Simulation summary

| compound | symmetry | system | measured | functional | remark | result |
|---|---|---|---|---|---|---|
| AgAl | R-3m | (10-11) surface, 5.1 Å film | - | r²SCAN | - | vacuum work function 4.3 eV |
| orthorhombic NiGe(100) surface | - | d_slab = 10.6 Å | - | GGA-PBEsol | - | N(E) within ~0.2 eV of E_F 0.443 states/eV per atom |
| Zn-Pb compound ZnPb | Pm-3m | - | - | r²SCAN | - | unit-cell edge length a 3.611 Å |
| GdH3O3 | P63/m | - | a = 6.3, c = 3.61 Å (hexagonal) | GGA-PBE | - | unit-cell edge length a 6.415 Å; lattice parameter c 3.622 Å |
| CaMgSi (calcium magnesium silicide) | Pnma | (001) surface plane, d_slab = 4.1 Å | - | HSE | - | ionization energy 2.8 eV |
| NiAs-type SnCu | P63/mmc | (10-10) surface, 3.6 Å film | - | GGA-PBEsol | - | vacuum work function 4.3 eV |
| Pt-Cu-Al compound PtCuAl4 | I422 | (100) surface plane, d_slab = 12.2 Å | - | GGA-PBE | - | vacuum work function 4.1 eV |
| Li-Rh-Al compound LiRhAl2 | Fm-3m | - | - | BLYP | - | N(E) within ~0.4 eV of E_F 0.371 states/eV per atom |
| CaPd2As2 (calcium palladium arsenide) | I4/mmm | neutral As-on-Ca antisite (As_Ca), supercell size: 25 atoms, reference: pure elements | - | PET-MAD-S 1.6 (machine-learned potential) | - | E_f 3.7 eV |
| rock-salt YbS(001) surface | - | d_slab = 17.0 Å | - | GGA-PBE | - | surface formation energy 0.5 J/m² |
| C | Fd-3m | (110) surface, 5.0 Å film, hydrogen-capped | - | HSE06@PBE | - | conduction band minimum below the vacuum level 0.9 eV |
| Sn2PtSSe5 | Cm | two-dimensional (2D) nanosheet, 2 monolayers | - | GGA-PBE | doubtful | hole eff. mass (directional harmonic avg.) 1.562 m_0 |
| ZrSSe | Cm | sheet, 2 layers | - | rVV10 | - | avg. NN distance r_NN 2.624 Å; out-of-plane distance between the outermost atoms 9.302 Å; average interlayer spacing 6.053 Å |
| WCoSi (tungsten cobalt silicide) | Pnma | - | - | PW91 | doubtful: it includes the strain energy of another functional's geometry | formation energy -0.4 eV/atom |
| PtFe3 | - | (111) film, about 8 Å thick, with Ni for the outermost Pt | - | r²SCAN | - | vacuum work function 4.8 eV |
| CSi3 | Cm | - | - | rSCAN | - | N(E) within ~0.4 eV of E_F 0.184 states/eV per atom |